| Formula | Space group | Case | Method | Remark | Result |
|---|---|---|---|---|---|
| tetragonal SrTiO3 | I4/mcm, #140 | Ag on the Ti site (AgTi), net spin 1 μB at charge -2 and 0 μB at charge -3 | DD-r2SCAN | depends on the cell's size; may include a distortion of the host itself; such values missed their lab check | classical (Franck-Condon) emission energy for radiative electron capture at charge -2 0.29 eV; vertical electron photoionization energy of the defect in charge state -3 2.36 eV; vertical luminescence energy for valence-band hole capture, initial defect charge -3 1.39 eV; vertical photoionization energy for hole emission from charge state -2 3.46 eV |
| cristobalite-like GeSe2 | I-42d, #122 | Ca on the Ge site (CaGe) | r2SCAN+rVV10 | - | r_min(Ca–Se), charge state q = 0 2.76 Å; calcium displacement from the lattice site in the 0 charge state 1.98 Å; r_min(Ca–Se), charge state q = -2 2.79 Å; calcium displacement from the lattice site in the -2 charge state 0.04 Å |